Simulation summary

We ran constrained RPA (on r2SCAN's bands without spin) on AgAs₂O₆ in C2/m (bands: r2scan) and found that its on-site Coulomb repulsion U in the frontier d bands from constrained RPA is 1.7 eV, its frontier d-band interaction-to-bandwidth ratio U/W (cRPA) is 1.37 and its ratio (cost of electron transfer between two ions)/(orbital broadening by hopping) is 1.49.

When CrF₆Rb in R-3 (bands: r2scan) is calculated with constrained RPA (on r2SCAN's bands without spin), the on-site Coulomb repulsion U in the frontier d bands from constrained RPA is 5.8 eV, the Hund's exchange J_H of the frontier d bands from constrained RPA is 0.44 eV, the frontier d-band interaction-to-bandwidth ratio U/W (cRPA) is 28.00 and the ratio (cost of electron transfer between two ions)/(orbital broadening by hopping) is 22.14.

We ran constrained RPA (on r2SCAN's bands without spin) on CsFeO2 in I-42d (bands: r2scan) and found that its on-site Coulomb repulsion U in the frontier d bands from constrained RPA is 5.2 eV, its Hund's exchange J_H of the frontier d bands from constrained RPA is 0.47 eV, its frontier d-band interaction-to-bandwidth ratio U/W (cRPA) is 1.46 and its ratio (cost of electron transfer between two ions)/(orbital broadening by hopping) is 2.71.

We ran constrained RPA (on r2SCAN's bands without spin) on F₄PdRb in P4/mmm (bands: r2scan) and found that its on-site Coulomb repulsion U in the frontier d bands from constrained RPA is 5.8 eV, its Hund's exchange J_H of the frontier d bands from constrained RPA is 0.32 eV, its frontier d-band interaction-to-bandwidth ratio U/W (cRPA) is 1.11 and its ratio (cost of electron transfer between two ions)/(orbital broadening by hopping) is 1.89.

We ran constrained RPA (on r2SCAN's bands without spin) on F₆NaNiRb₂ in I4/mmm (bands: r2scan) and found that its on-site Coulomb repulsion U in the frontier d bands from constrained RPA is 6.4 eV, its Hund's exchange J_H of the frontier d bands from constrained RPA is 0.49 eV, its frontier d-band interaction-to-bandwidth ratio U/W (cRPA) is 2.77 and its ratio (cost of electron transfer between two ions)/(orbital broadening by hopping) is 17.70.

We ran constrained RPA (on r2SCAN's bands without spin) on Ag₂Li₂O₃ in I-4m2 (bands: r2scan) and found that its on-site Coulomb repulsion U in the frontier d bands from constrained RPA is 2.3 eV, its frontier d-band interaction-to-bandwidth ratio U/W (cRPA) is 1.53 and its ratio (cost of electron transfer between two ions)/(orbital broadening by hopping) is 1.43.

We ran constrained RPA (on r2SCAN's bands without spin) on Na5Co2S4Br in I4mm (bands: r2scan) and found that its on-site Coulomb repulsion U in the frontier d bands from constrained RPA is 4.1 eV, its Hund's exchange J_H of the frontier d bands from constrained RPA is 0.43 eV, its frontier d-band interaction-to-bandwidth ratio U/W (cRPA) is 1.75 and its ratio (cost of electron transfer between two ions)/(orbital broadening by hopping) is 2.00.

When cubic perovskite F₃KNi (bands: r2scan) is calculated with constrained RPA (on r2SCAN's bands without spin), the on-site Coulomb repulsion U in the frontier d bands from constrained RPA is 8.8 eV, the Hund's exchange J_H of the frontier d bands from constrained RPA is 0.79 eV, the frontier d-band interaction-to-bandwidth ratio U/W (cRPA) is 4.52 and the ratio (cost of electron transfer between two ions)/(orbital broadening by hopping) is 4.27.